r²SCAN+rVV10 predicts that P63/mmc Be(0001) on Pna21 BiInO3(110) has a minimum interfacial distance of 1.53 Å and an interfacial dipole energy of 1.22 eV. r²SCAN+rVV10 gives 1L MoTe2 supported on Ti2CCl2 an unrelaxed work of separation W_sep of 0.272 J/m², a sheet-to-surface distance of 3.62 Å, a work function Φ of the contact of 4.48 eV and a vacuum level shift on adding the 2D layer of 0.0752 eV.